DFT results

With GGA-PBEsol, we obtain for Ba2SnTe3 (barium tin telluride) (P-3m1) an elastic Debye temperature of 180.3 K.
Calculations on the (1 1 0) facet of Co-Pt-Zn compound CoPtZn2 (Fm-3m) (10.4 Å film) with HSE yield a calculated band gap of 0.00 eV.